DFT results

- Ge1 Lu1 O7 Sc1 Si1 in P1, triclinic: vdW-DF (remark: doubtful: it includes the strain energy of another functional's geometry) mixing enthalpy with respect to C2 LuScSi₂O₇ and C2 LuScGe₂O₇ 9.260 meV per atom